formula & symmetry & case & functional & remark & result \\
\hline
TiN(001)/a-Al₂O₃/TiN(001) stack with an interstitial O & - & in the electrode, 2.5 Å from interface 1, 8.6×10¹³ cm⁻² & LAK & one site in one model; the defect moves or rebonds away from this site & Bader charge on O -1.36 e \\
wurtzite zinc oxide & - & V(Zn), charge +1, spin 3/2, about C3v symmetry, nucleus: Zn with 4 O at 1.96 to 1.98 Å, 3.58 Å from the atom with the most spin, mean of 3 alike & DD-PBE0 on HSE06 geometries & the isotropic part lacks core polarization & ⁶⁷Zn isotropic hyperfine interaction A_iso -0.66 MHz; axial hyperfine parameter b(⁶⁷Zn) (where A∥ = a + 2b) 0.05 MHz \\
GaSb & F-43m & Be on Ga's site at the intrinsic stacking fault on (111), charge -1 & PBEsol on r²SCAN geometries & not checked against measurements & dopant segregation energy at the site closest to the fault plane, taken from the side of the polar fault with the lower dopant energy, negative values meaning segregation is favored 0.047 eV; dopant segregation energy at the most favorable site near the fault, taken from the side of the polar fault with the lower dopant energy, negative values meaning segregation is favored 0.013 eV \\
single nickel adatom supported on monolayer HfS₂ in the 1T phase & - & - & r²SCAN+rVV10 & - & d(ad–S), shortest, most stable site 2.16 Å; h_ad at the global-minimum site (zero at the clean surface's outermost atom) 0.34 Å; Bader charge in the most favourable adsorption site 0.24 e; abs(m_s) of the adatom from Hirshfeld partitioning, lowest-energy adsorption site 0.00 μ_B \\
a-Al₂O₃ with a surface OH coverage of 7.2 per nm² & - & reaction O-H* + MoF6 → O-MoF5* + HF at a full inhibitor layer of acetic acid (bound by AcOH + OH* → C2H3O2* + H2O; 5.4 per nm²), A = 1.11 nm², P = 10 Pa & transition-state theory on HSE06-D3(BJ)//r²SCAN+rVV10 & not checked against measurements; from a constrained structure, not a true saddle; one patch of a glass that a learned potential made; the constraint may raise the top; the reference layer relaxed to a lower form; the slab has a lower form; the true top may be higher; with estimated vibrations & lg(r_net / s⁻¹) per site, competing pathways excluded, T = 250 °C -28.3; lg(r_net / s⁻¹) per site, competing pathways excluded, T = 400 °C -22.3; lg(r_net / s⁻¹) per site, competing pathways excluded, T = 550 °C -18.4 \\
NiSi & Pnma & free-standing 3.07 nm thick (100) film, 48 atomic layers, both faces Si-terminated and cut 0.87 Å above the next Ni layer & RPBE on rescaled r²SCAN geometries & - & N(E_F) 0.353 states/(eV atom) \\
low-density amorphous InGaZnO₄ (mass density 4.75 g/cm³) containing an H_i defect & - & +1 charge state, Ga–OH–In hydroxyl, d(Ga–O) = 1.89 Å, d(In–O) = 2.17 Å, d(H···O) = 1.91 Å to the next O & r2SCAN & a learned potential made the glass; this method's wavenumbers just missed their lab check & calculated harmonic O-H stretch frequency 3516 cm⁻¹; O–H distance 0.977 Å; net Bader charge of H 0.63 e \\
Re2P & Pnma & r2SCAN structure, axes b < a < c & HSE06 + Boltzmann transport with a constant relaxation time & the same calculation in r2SCAN missed its lab check on Hall coefficients for a constant mean free path & ordinary R_H (B ∥ a, B → 0, 295 K) -2.51 ×10⁻¹⁰ m³/C; initial slope dρ_H/dB of the ordinary Hall resistivity for B ∥ b at 295 K (negative if electron-like) -2.74 ×10⁻¹⁰ m³/C; low-field ordinary Hall coefficient R_H at 295 K for B ∥ c 0.683 ×10⁻¹⁰ m³/C; direction-averaged ordinary low-field Hall coefficient R_H at 295 K (negative for electrons) -1.52 ×10⁻¹⁰ m³/C \\
gaseous Mg(nPr)Cl & - & - & PBE0-D3(BJ) & - & magnitude of the dipole moment 2.70 D; E_HOMO -6.98 eV; calculated energy difference between the LUMO and the HOMO 5.94 eV; vibrational zero-point energy 245.4 kJ/mol; S° at T = 298 K 364 J/(mol K); ω of the strongest IR band (harmonic) 3081 cm⁻¹ \\
Cu (copper) & #225 & free-standing (100) slab, 0.72 nm thick,, thickness of 4 atomic planes & r2SCAN & - & N(E_F) 0.327 states/(eV atom) \\
the reaction SiH3SiH2SiH2* → SiH3SiH2* + SiH2* on Si-terminated ZrSi2(021) (axes c < a < b) & - & - & RPBE//rev-vdW-DF2 & - & transition-state energy relative to the adsorbed reactant 0.61 eV \\
gas-phase reaction [La(iPr)3]2 → 2 La(iPr)3 & - & - & ωB97M-V//PBE0-D3(BJ) & not checked against measurements & dissociation enthalpy ΔH at 298 K 165.7 kJ/mol; Gibbs energy change on reaction at 298 K and 1 bar 104 kJ/mol; Gibbs energy change on reaction at 500 K and 1 bar 61 kJ/mol; Gibbs energy change on reaction at 700 K and 1 bar 20 kJ/mol \\